Computed values

According to r²SCAN+SOC, InMg3Sr8Ba4 (space group I4mm, no. 107) (remark: doubtful: it includes the strain energy of another functional's geometry) has an energy relative to the composition-weighted average of BaSr2Mg and BaSr2In in their P4mm forms of -4.834 meV per atom.